| Crystal | Symmetry | System | Theory | Formation enthalpy [eV] |
|---|---|---|---|---|
| Ge3Si3N8 | Cc | neutral Ge vacancy defect (site 1 of 3), 28-atom cell, μi = μi(pure element) | PBEsol | 7.46 |
| SrNiSi | P4/nmm | neutral Ni vacancy defect, 24-atom cell, μi = μi(pure element) | PET-OMat-S (machine-learned potential) | 1.27 |